{"compound": "indium gallium oxide (amorphous, 1 In per 2 Ga)", "system": "O atom (neighbours Ga at 1.91 Å (which has 4 O), Ga at 1.92 Å (3 O), In at 2.24 Å (6 O); H at 2.28 Å; 1.93 Å from the defect) at an O vacancy with one H 3.7 Å away (charge 0; as H on metal; the missing O was bonded to 3 Ga; the metals nearest to the vacant site are Ga at 1.7 Å, In at 2.2 Å, In at 2.3 Å, In at 3.0 Å and Ga at 3.4 Å)", "method": "LAK on r²SCAN geometries", "remark": "a learned potential made the glass; this form is never the stable one in HSE06", "s-orbital spin population in the atom's PAW sphere [electrons]": 0.009, "np↑ − np↓ within the atomic PAW sphere [electrons]": 0.065}
{"compound": "non-crystalline In–Ga–Zn oxide with [In]:[Ga]:[Zn] = 3:1:1", "system": "O atom (neighbours In at 2.14 Å (which has 4 O), In at 2.21 Å (3 O), In at 2.23 Å (5 O), In at 2.28 Å (6 O); 3.11 Å from the defect) at an O vacancy with one H 2.2 Å away (charge 0; as H on metal; the missing O was bonded to 2 In and 1 Ga; the metals nearest to the vacant site are In at 1.7 Å, Ga at 1.9 Å, In at 2.9 Å, Zn at 3.2 Å and In at 3.4 Å)", "method": "HSE06 on r²SCAN geometries", "remark": "a learned potential made the glass; it may ionize in a larger cell; this form is never the stable one in HSE06", "s-orbital spin population in the atom's PAW sphere [electrons]": 0.005, "np↑ − np↓ within the atomic PAW sphere [electrons]": 0.022}
{"compound": "a-InGaZnO₄ (cooling rate 270 K/ps)", "system": "Ga atom (neighbours O at 1.84 and 1.84 Å; H at 1.66 Å; nearest metal Zn at 2.71 Å; 1.34 Å from the defect) with the most spin in its sphere at an O vacancy holding one H (charge 0; as H on metal; the missing O was bonded to 1 In, 1 Ga and 1 Zn; nearest metals Ga at 1.3 Å, Zn at 2.2 Å, In at 2.3 Å, In at 3.1 Å and Ga at 3.5 Å)", "method": "HSE06 on r²SCAN geometries", "remark": "a learned potential made the glass; it may ionize in a larger cell; this form is never the stable one in HSE06", "s-orbital spin population in the atom's PAW sphere [electrons]": 0.087, "np↑ − np↓ within the atomic PAW sphere [electrons]": 0.110, "on-site d spin population (PAW sphere) [electrons]": 0.011}
{"compound": "non-crystalline In–Ga–Zn oxide with [In]:[Ga]:[Zn] = 2:3:1", "system": "In atom (neighbours O at 2.10, 2.13, 2.16, 2.21, 2.23 and 2.36 Å; nearest metal Ga at 3.03 Å; 4.51 Å from the defect) at an O vacancy with one H 3.0 Å away (charge 0; as H on metal; the missing O was bonded to 2 Ga and 1 Zn; the metals nearest to the vacant site are Zn at 2.1 Å, In at 2.1 Å, In at 2.5 Å, Ga at 3.2 Å and Ga at 3.6 Å)", "method": "r²SCAN", "remark": "a learned potential made the glass; this form is never the stable one in HSE06", "s-orbital spin population in the atom's PAW sphere [electrons]": 0.003, "np↑ − np↓ within the atomic PAW sphere [electrons]": 0.001, "on-site d spin population (PAW sphere) [electrons]": 0.000}